Calculated properties

amorphous SiO₂ with one OH group per six Si atoms (Si₃₆O₇₅H₆ model), reaction Si-O + HF → Si-F + H-O of one molecule with one Si-O bond, lowest obtained in a survey of bonds of the same type
functional: r²SCAN on r²SCAN+rVV10 geometries
remark: the same calculation in r2SCAN+rVV10 missed its lab check on reaction energies; the glass is a bond-switching model
ΔEr with respect to the isolated gas molecule and the empty glass host (exothermic if < 0): -0.68 eV

RhO(hexafluoroacetylacetonato) on the (211) surface of rhodium, hfac: hexafluoroacetylacetonate
functional: r²SCAN+rVV10//rev-vdW-DF2
remark: the same calculation in rev-vdW-DF2 missed its lab check; the slab's lower magnetic state isn't used
formation energy (reference states: Rh(s), H₂O(g), CH₄(g), HF(g), H₂(g)): 8.68 eV

Mg solute at the Cu(111)∥BLG coincidence-lattice interface, substituting on the most compressed Cu site, one solute atom per 0.66 nm², matched at 12:13 surface cells, rotated by 16.1°, graphene strained by -1.5% and -1.5%
functional: r²SCAN+rVV10
remark: not checked against measurements; an idealized interface, with no sites tried inside the graphene
solute segregation energy, referenced to a substitutional site in bulk Cu (negative values favour segregation): -0.01 eV

(101) surface of α-cristobalite SiO₂ with a single-silanol density of 4.9 nm⁻², F atom (bonded to Sn; accepting an H bond from O; one of 2 alike) of intact adsorbed SnF4, at a coverage of 0.61/nm²
functional: HSE06 ΔSCF on r²SCAN+rVV10 geometries
remark: not checked against measurements
ΔBE(F 1s) vs. F bonded to Sn in SnF₄(g): -1.98 eV

isolated Cu atom dissolved in a-SiOₓ of composition x = 1.75, charge q = +2, EF − E_VBM = Eg/2, mean of the per-cell minimum-energy sites
functional: PBEsol on r²SCAN geometries
remark: not checked against measurements; the glass is a bond-switching model; charge or spin leaves the guest in some cells
E_sol vs. bulk Cu: 5.80 eV
solution energy relative to a free Cu atom: 1.73 eV

amorphous In-Zn-O with In:Zn = 5:1, In atom (neighbours O at 2.08, 2.12, 2.19, 2.19, 2.22 and 2.29 Å; nearest metal In at 3.01 Å; 4.08 Å from the defect) at interstitial H (charge 0; as H on metal; nearest metals In at 2.0 Å, In at 2.1 Å, Zn at 3.1 Å, In at 3.2 Å and In at 3.5 Å)
functional: HSE06 on r²SCAN geometries
remark: a learned potential made the glass; the structure isn't a minimum in HSE06; this form is never the stable one in HSE06
s-orbital spin population in the atom's PAW sphere: -0.002 electrons
np↑ − np↓ within the atomic PAW sphere: 0.001 electrons
d-projected spin population within the atomic PAW sphere: 0.005 electrons

gas-phase reaction BCl₃ + NH₃ → BCl₂NH₂ + HCl
functional: PW6B95-D3(BJ)//ωB97X-D3(BJ)
remark: the same calculation in ωB97M-V missed its lab check on activation energies
H(TS) − H(separated reactants) at 298 K on the singlet (S = 0) surface: 19.2 kJ mol⁻¹

surface reaction Al(N(CH₃)₂)2(ads) → Al(N(CH₃)₂)(ads) + N(CH₃)₂(ads) on RhAl(110) with Al/Rh termination
functional: optB88-vdW//rev-vdW-DF2
remark: the same calculation in rev-vdW-DF2 missed its lab check
activation energy from the adsorbed reactant: 0.82 eV

amorphous Al₂SiO₅ network, reaction Si-O + H2O → Si-OH + H-O of one molecule with one Si-O bond, one representative site, d(Si–O) = 1.61 Å, ∠Si–O–Si = 144°, attacked Si bound to 4 O, leaving O to 2 Si
functional: transition-state theory on r²SCAN+rVV10
remark: not checked against measurements; a learned potential made the glass; other bonds change too; the highest of 2 saddles; includes the molecule's move from another atom, where it may react more easily; a higher saddle may lie on the way; no tunnelling or back reaction
base-10 logarithm of the ZPE-inclusive rate prefactor in s⁻¹ at 25 °C: 14.9
base-10 logarithm of the ZPE-inclusive rate prefactor in s⁻¹ at 400 °C: 13.9
base-10 logarithm of the ZPE-inclusive rate prefactor in s⁻¹ at 900 °C: 13.6

cleavage of the IrH₂–O bond in gas-phase Ir(O)H₂
functional: CCSD(T)//ωB97X-D3(BJ)
remark: not checked against measurements; some of this molecule's thresholds have a large triples correction
D_0: 4.51 eV

monoclinic P21/c Hf₀.₅Zr₀.₅O₂ with 6.25% cation-site Sc doping and 1.56% of O sites vacant for charge compensation, in-plane cell vectors of the polar phase's (001) plane scaled by +3% biaxial strain, own orientation of lowest energy, one special quasi-random Hf₁₅Zr₁₅Sc₂O₆₃ cell
functional: r²SCAN+rVV10
cell volume per cation: 35.20 Å^3
in-plane film stress, averaged over the two in-plane directions (tensile > 0): 4.0 GPa

amorphous form of InGaZnO₄, Zn atom (with a share of the trapped electrons; neighbours O at 1.97, 2.04 and 2.05 Å; nearest metal Ga at 2.50 Å; 4.31 Å from the defect) at interstitial H (charge -1; as a hydroxyl; nearest metals Ga at 2.2 Å, Zn at 2.3 Å, Ga at 2.7 Å, Ga at 2.7 Å and In at 3.0 Å)
functional: LAK on r²SCAN geometries
remark: such values missed their lab check; a learned potential made the glass; metals trap two of the electrons, and in HSE06 such forms are almost never as stable as charge +1
⁶⁷Zn NMR quadrupolar coupling parameter C_Q: -19.2 MHz
η (EFG): 0.42

interstitial H near the interface of Si₃N₄ on the polar faces of Al₀.₂₅Ga₀.₇₅N, 1.7 Å into the amorphous Si3N4 from interface 1, the metal face, (0001), of Al0.25Ga0.75N against Si3N4, bonded to 1 N at charge +1, bonded to 1 Ga at charge -1
functional: HSE06 hybrid DFT
remark: one site in one model; the H stays a proton, with its electrons on the stack's own atoms
net spin polarization N↑ − N↓ in charge state 0: 1 Bohr magnetons
nearest-neighbour distance of the H atom (H–N), q = 0: 1.02 angstrom
net atomic charge on the H atom from IAO population analysis, charge state 0: 0.28 e
largest atomic Hirshfeld spin population, on Si, charge state 0: 0.44 Bohr magnetons

one-layer-thick MoS₂ with 11.5 × 10¹⁴ S atoms/cm² each replaced by 2 O, 1.40 nm² surface cell
functional: HSE06//r²SCAN+rVV10
remark: a rebuilt layer, which a real surface needn't reach
shift of the vacuum level from the unmodified surface, relative to the potential deep in the slab: 0.65 eV

silicon-I, carbon–vacancy pair, global-minimum configuration found for each charge state
functional: HSE06 hybrid DFT
ΔE_form at ε_vol = -1.5% (hydrostatic), q = +1, EF at VBM: -237 meV
ΔE_form at ε_vol = +1.5% (hydrostatic), q = +1, EF at VBM: 202 meV
ΔEf at +2% biaxial strain in the (001) plane, lowest-energy defect orientation, q = +1, EF = E_VBM: 433 meV
strain-induced shift in formation energy for the lowest-energy defect orientation, uniaxial stress along [110], +1% strain, q = +1, EF = E_VBM: 41 meV

short-circuited Ag(001)/PbZr₀.₅Ti₀.₅O₃(001)/Ag(001) capacitor with a tetragonal P4mm film, 17 cation planes thick, ending in (Zr,Ti)O2, ordered alloy, fcc Ag strained to fit the film, abrupt single-domain model, planes counted from the interface that the polarization points away from
functional: r²SCAN+rVV10
remark: not checked against measurements
local density of states at the Fermi energy in cation plane 1: 0.0052 per eV per cation
local density of states at the Fermi energy in cation plane 2: 0.0013 per eV per cation
local density of states at the Fermi energy in cation plane 3: 0.00029 per eV per cation
local density of states at the Fermi energy in cation plane 4: 3.3e-05 per eV per cation
local density of states at the Fermi energy in cation plane 5: 1.1e-05 per eV per cation
local density of states at the Fermi energy in cation plane 6: 1.1e-06 per eV per cation